Simulation summary

With MACE-MPA-0 (machine-learned potential), we obtain for HfGaAlMgO₆ (R3, rhombohedral) a Hill shear modulus of 80.21 GPa, a Young's modulus (Voigt–Reuss–Hill average) of 206.8 GPa, an elastic stiffness constant C11 of 313.8 GPa, an elastic stiffness constant C12 of 135.4 GPa, an elastic stiffness constant C13 of 84.95 GPa and an elastic stiffness constant C33 of 254.1 GPa.
With EAM (force field), we obtain for AlW7 (P4/mmm) a Hill shear modulus of 125.1 GPa, a Young's modulus (Voigt–Reuss–Hill average) of 320.8 GPa, an elastic stiffness constant C11 of 419.3 GPa, an elastic stiffness constant C12 of 155.0 GPa, an elastic stiffness constant C13 of 166.3 GPa and an elastic stiffness constant C33 of 397.4 GPa.